First-principles data

Ti3Fe2Pt [#123] by PET-OMat-S (machine-learned potential) → bulk elastic modulus 182 GPa
Ni5InAs [#123] by SevenNet-0 (machine-learned potential) → V/N 13.2 Å³ per atom